Simulation summary

Nb4VO12 (P1) / HSE06 / maximum absolute site-projected moment within V spheres 0.75 μ_B
K3MgNi2F9 (P-3m1) / HSE06 / maximum absolute site-projected moment within Ni spheres 1.76 μ_B
NiMnV2O7 (C2) / HSE06 / maximum absolute site-projected moment within Mn spheres 4.12 μ_B / maximum absolute site-projected moment within Ni spheres 1.72 μ_B
ZrBr2 (P-1) / HSE06 / maximum absolute site-projected moment within Zr spheres 0.24 μ_B
TlCu2MnCl8 (P-1) / HSE06 / maximum absolute site-projected moment within Mn spheres 3.73 μ_B / maximum absolute site-projected moment within Cu spheres 0.67 μ_B / maximum absolute site-projected moment within Cl spheres 0.14 μ_B
SrV13O18 (P1) / HSE06 / maximum absolute site-projected moment within V spheres 1.96 μ_B
NH4FeMo2O8 (Pnma) / HSE06 / maximum absolute site-projected moment within Fe spheres 4.07 μ_B
Tl3CuMn2Cl9 (C2/m) / HSE06 / maximum absolute site-projected moment within Mn spheres 4.39 μ_B / maximum absolute site-projected moment within Cu spheres 0.61 μ_B
TlAg2MoCl6 (R-3) / HSE06 / maximum absolute site-projected moment within Mo spheres 2.13 μ_B
NbSe2 (P63/mmc) / HSE06 / maximum absolute site-projected moment within Nb spheres 0.58 μ_B
TlNiP3O9 (R3) / HSE06 / maximum absolute site-projected moment within Ni spheres 1.76 μ_B
PbV(OH)2F3 (P-1) / HSE06 / maximum absolute site-projected moment within V spheres 1.52 μ_B
SrMn7O12 (Im-3) / HSE06 / maximum absolute site-projected moment within Mn spheres 3.44 μ_B
NpTiCl6 (C2/m) / HSE06 / maximum absolute site-projected moment within Np spheres 3.67 μ_B / maximum absolute site-projected moment within Ti spheres 0.85 μ_B
K2ScCrO4 (P2/m) / HSE06 / maximum absolute site-projected moment within Cr spheres 2.54 μ_B
Cr2PaMoO8 (C2) / HSE06 / maximum absolute site-projected moment within Cr spheres 2.43 μ_B / maximum absolute site-projected moment within Mo spheres 0.62 μ_B
Sr2NiNbO6 (I4/m) / HSE06 / maximum absolute site-projected moment within Ni spheres 0.91 μ_B
C12H9N2O5PV (P2_1/m) / HSE06 / maximum absolute site-projected moment within V spheres 0.71 μ_B
CuZn2Ta2O8 (C2/c) / HSE06 / maximum absolute site-projected moment within Cu spheres 0.78 μ_B
Sr4NiRh3O12 (Im-3m) / HSE06 / maximum absolute site-projected moment within Ni spheres 1.74 μ_B / maximum absolute site-projected moment within Rh spheres 0.82 μ_B / maximum absolute site-projected moment within O spheres 0.25 μ_B
Mn2TiV3(PO4)6 (P1) / HSE06 / maximum absolute site-projected moment within Mn spheres 4.36 μ_B / maximum absolute site-projected moment within V spheres 1.52 μ_B
FrNiInF6 (Imma) / HSE06 / maximum absolute site-projected moment within Ni spheres 1.75 μ_B
CsKPaF6 (P-31c) / HSE06 / maximum absolute site-projected moment within Pa spheres 0.79 μ_B
SrMoF6 (R-3) / HSE06 / maximum absolute site-projected moment within Mo spheres 1.12 μ_B
SrCo(PO4)2 (P-1) / HSE06 / maximum absolute site-projected moment within Co spheres 2.62 μ_B / maximum absolute site-projected moment within O spheres 0.16 μ_B
AgCuMnCl6 (P-31c) / HSE06 / maximum absolute site-projected moment within Mn spheres 4.42 μ_B / maximum absolute site-projected moment within Cu spheres 0.76 μ_B / maximum absolute site-projected moment within Ag spheres 0.12 μ_B / maximum absolute site-projected moment within Cl spheres 0.12 μ_B
InIr2O6 (P21/m) / HSE06 / maximum absolute site-projected moment within Ir spheres 0.22 μ_B / maximum absolute site-projected moment within O spheres 0.12 μ_B
MgMn3TiO8 (Cm) / HSE06 / maximum absolute site-projected moment within Mn spheres 3.30 μ_B
SrCu(TeO3)2 (C2/c) / HSE06 / maximum absolute site-projected moment within Cu spheres 0.72 μ_B
U2Pu3O10 (C2/m) / HSE06 / maximum absolute site-projected moment within Pu spheres 3.72 μ_B / maximum absolute site-projected moment within U spheres 1.65 μ_B
VO2 (P4/ncc) / HSE06 / maximum absolute site-projected moment within V spheres 0.73 μ_B / maximum absolute site-projected moment within O spheres 0.10 μ_B
Ba2HfVO6 (I4/mmm) / HSE06 / maximum absolute site-projected moment within V spheres 0.79 μ_B